Q: What does LAK on r²SCAN geometries give for an O atom (neighbours Zn at 2.10 Å (which has 4 O), In at 2.15 Å (5 O), In at 2.16 Å (3 O), In at 2.36 Å (6 O); 2.87 Å from the defect) at an O vacancy (charge +1; the missing O was bonded to 2 In and 1 Zn; nearest metals In at 2.0 Å, In at 2.5 Å, Zn at 2.7 Å, Ga at 3.3 Å and In at 3.6 Å) in amorphous InGaZnO4 of low density (4.75 g/cm³) (remark: not checked against measurements; a learned potential made the glass; this form is never the stable one in HSE06)?
A: The isotropic ¹⁷O hyperfine coupling is -55.5 MHz, the principal ¹⁷O hyperfine value (smallest in size) is -42.8 MHz, the principal ¹⁷O hyperfine value (middle in size) is -42.9 MHz and the principal ¹⁷O hyperfine value (largest in size) is -80.8 MHz.

Task: estimate the LAK on r²SCAN geometries result for an O atom (neighbours Ga at 1.85 Å (which has 3 O), Ga at 1.87 Å (5 O), Ga at 1.99 Å (6 O); 2.9 Å from the defect) at an O vacancy holding one H (charge 0; as H on metal; the missing O was bonded to 3 Ga; nearest metals Ga at 1.6 Å, Ga at 1.8 Å, Ga at 2.0 Å, Ga at 3.2 Å and Ga at 3.4 Å) in am-Ga2O3 (remark: not checked against measurements; a learned potential made the glass; this form is never the stable one in HSE06).
Answer: isotropic ¹⁷O hyperfine coupling -54.2 MHz, principal ¹⁷O hyperfine value (smallest in size) -41.7 MHz, principal ¹⁷O hyperfine value (middle in size) -42.0 MHz and principal ¹⁷O hyperfine value (largest in size) -78.8 MHz

Task: estimate the r²SCAN result for an O atom (neighbours Zn at 1.94 Å (which has 4 O), In at 2.16 Å (6 O), In at 2.21 Å (4 O), In at 2.22 Å (5 O); 2.89 Å from the defect) at an O vacancy holding two H (charge +1; as H2; the missing O was bonded to 2 In and 2 Zn; nearest metals In at 2.1 Å, Zn at 2.3 Å, In at 2.6 Å, Zn at 3.0 Å and Ga at 3.4 Å) in amorphous 1:1:2 indium-gallium-zinc oxide (remark: not checked against measurements; a learned potential made the glass; it may ionize in a larger cell; this form is never the stable one in HSE06).
Answer: isotropic ¹⁷O hyperfine coupling -96.0 MHz, principal ¹⁷O hyperfine value (smallest in size) -87.0 MHz, principal ¹⁷O hyperfine value (middle in size) -87.0 MHz and principal ¹⁷O hyperfine value (largest in size) -112 MHz

Task: estimate the LAK on r²SCAN geometries result for an O atom (neighbours Ga at 1.82 Å (which has 3 O), Ga at 1.85 Å (4 O), Zn at 2.10 Å (4 O); 1.46 Å from the defect) at an O vacancy (charge +1; the missing O was bonded to 3 Ga; nearest metals Ga at 1.8 Å, Ga at 2.0 Å, Ga at 2.1 Å, Zn at 3.3 Å and Zn at 3.6 Å) in a-Ga-Zn-O (cation ratio Ga:Zn = 1:1) (remark: not checked against measurements; a learned potential made the glass; this form is never the stable one in HSE06).
Answer: isotropic ¹⁷O hyperfine coupling -59.8 MHz, principal ¹⁷O hyperfine value (smallest in size) -42.1 MHz, principal ¹⁷O hyperfine value (middle in size) -42.7 MHz and principal ¹⁷O hyperfine value (largest in size) -94.4 MHz